DFT results

crystal  space group  system  theory  surface formation energy [J/m2]
Nb4BeAs  P4/mcc  (100) surface  r²SCAN  1.92